First-principles data

r2SCAN gives NaRh2O3(OH) [P2_1/m] a volumetric mass density of 6.10 g/cc, a decomposition energy ΔE_d (compound minus competing phases) of 25 meV atom⁻¹ and a cohesive energy per atom of 4.37 eV per atom.
r2SCAN predicts that LiZrSn [P6_3/mmc] has a volumetric mass density of 6.15 g/cc, a decomposition energy ΔE_d (compound minus competing phases) of 26 meV atom⁻¹, a cohesive energy per atom of 4.03 eV per atom and an electronic DOS g(E_F) of 0.38 per eV per atom.
PBE predicts that Cs6K6As2Te3 [R-3m] has a formation enthalpy of -0.7 eV per atom.
r2SCAN gives VCrReMn [P4/nmm] a volumetric mass density of 10.64 g/cc, a cohesive energy per atom of 4.85 eV per atom and an electronic DOS g(E_F) of 0.698 per eV per atom.
r2SCAN gives SbAs7 [P1] a magnetization M of 0.0 μB/atom.
r²SCAN+rVV10 predicts that BaCd2Sb2 [P-3m1] has an atomic volume of 32 Å3/atom.
r2SCAN predicts that Li4IrOsO7 [P1] has a magnetization M of 0.1 μB/atom.
r2SCAN predicts that Na2Ag2SnTe4 [C2/m] has a magnetization M of 0.0 μB/atom.
r²SCAN+rVV10 predicts that RbCdSb [P-6m2] has a magnetization M of 0.0 μB/atom.
r²SCAN+U gives NiF3 [P-1] an atomic volume of 11 Å3/atom.
r²SCANh predicts that LaBS3 [P2_1] has an atomic volume of 21 Å3/atom.
PBE gives SiC [P-3m1] a volumetric mass density of 3.11 g/cc and a cohesive energy per atom of 6.30 eV per atom. Measurements on SiC (hexagonal, P63mc) find a density of 3211 kg/m³ (298 K). Measurements on SiC (phase not stated) find a cohesive energy of 1230 kJ/mol (enthalpy of atomization).
r2SCAN predicts that Cu3SnS5 [R3m] has a volumetric mass density of 4.61 g/cc, a decomposition energy ΔE_d (compound minus competing phases) of 31 meV atom⁻¹, a cohesive energy per atom of 3.66 eV per atom and an electronic DOS g(E_F) of 0.32 per eV per atom.
r2SCAN predicts that LuBeAlC2 [P3m1] has a magnetization M of 0.0 μB/atom.
HSE06 predicts that NaBPO4F [P2_1] has a calculated VBM–CBM gap of 7.7 eV.
HSE06 gives BiSbS2Cl2 [Pmc2_1] a calculated min. direct gap of 2.11 eV.